First-principles data

## V2Se3 (space group P-1)
r2SCAN results
elastic stiffness C11: 129 GPa
elastic stiffness C12: 42.7 GPa
elastic stiffness C13: 40.3 GPa
elastic stiffness C22: 125 GPa
elastic stiffness C23: 40.4 GPa
elastic stiffness C33: 107 GPa

## AgOCN (space group P21/m)
r2SCAN+rVV10 results
elastic stiffness C46: 4.8 GPa

## Tl5Hg2I4Br5 (space group I4/mcm)
r2SCAN+rVV10 results
elastic stiffness C11: 30.2 GPa
elastic stiffness C12: 14.5 GPa
elastic stiffness C13: 16.2 GPa
elastic stiffness C33: 32.2 GPa
elastic stiffness C44: 7.5 GPa
elastic stiffness C66: 9.0 GPa

## IrMg2Ca8 (space group C2/m)
r2SCAN results
elastic stiffness C46: 4.7 GPa

## CaMg5Zn2 (space group Immm)
r2SCAN results
elastic stiffness C44: 35.0 GPa
elastic stiffness C55: 39.5 GPa
elastic stiffness C66: 39.6 GPa

## Ni3FeZr2 (space group R-3m)
r2SCAN results
elastic stiffness C11: 264 GPa
elastic stiffness C12: 85.7 GPa
elastic stiffness C13: 108 GPa
elastic stiffness C33: 299 GPa
elastic stiffness C44: 64.2 GPa
elastic stiffness C14: 8.3 GPa

## Ga4PdRhSc2 (space group Amm2)
r2SCAN results
elastic stiffness C11: 149 GPa
elastic stiffness C12: 108 GPa
elastic stiffness C13: 89.7 GPa
elastic stiffness C22: 199 GPa
elastic stiffness C23: 86.8 GPa
elastic stiffness C33: 188 GPa

## CaPtGa5 (space group P4/mmm)
r2SCAN results
elastic stiffness C11: 154 GPa
elastic stiffness C12: 23.6 GPa
elastic stiffness C13: 49.2 GPa
elastic stiffness C33: 133 GPa
elastic stiffness C44: 36.1 GPa
elastic stiffness C66: 27.5 GPa

## NiLuO3 perovskite (space group P21/c)
r2SCAN+U results
elastic stiffness C11: 300 GPa
elastic stiffness C12: 158 GPa
elastic stiffness C13: 128 GPa
elastic stiffness C22: 323 GPa
elastic stiffness C23: 152 GPa
elastic stiffness C33: 316 GPa

## V3Ti2Cu15S20 (space group P-42m)
r2SCAN results
elastic stiffness C11: 93.1 GPa
elastic stiffness C12: 18.4 GPa
elastic stiffness C13: 17.9 GPa
elastic stiffness C33: 93.2 GPa
elastic stiffness C44: 16.5 GPa
elastic stiffness C66: 16.1 GPa

## Pt7Ca10Ge3 (space group P63/mcm)
r2SCAN results
elastic stiffness C11: 108 GPa
elastic stiffness C12: 55.2 GPa
elastic stiffness C13: 50.1 GPa
elastic stiffness C33: 134 GPa
elastic stiffness C44: 19.2 GPa

## C24H24N4O4Si (space group P-1)
r2SCAN+rVV10 results
elastic stiffness C24: 1.6 GPa
elastic stiffness C25: 2.1 GPa
elastic stiffness C26: 0.2 GPa
elastic stiffness C34: -4.4 GPa
elastic stiffness C35: -2.3 GPa
elastic stiffness C36: -2.5 GPa